Simulation summary

Q: What does DFT-HSE06 give for a Sc–Sc defect pair (Sc(Hf)–Sc(Hf)) in monoclinic hafnium oxide (charge -1, spin 1/2, about C1 symmetry, nucleus: Sc with 7 O at 2.06 to 2.26 Å, part of the defect, 2.14 Å from the atom with the most spin) (remark: this charge is never the stable one)?
A: The net unpaired spin inside the atomic Voronoi polyhedron is -0.011 electrons, the Ns↑ − Ns↓ in the atom's PAW sphere is -0.001 electrons, the integrated p spin density inside the atomic PAW sphere is -0.002 electrons and the d-projected spin magnetization within the atom's PAW sphere is -0.012 electrons.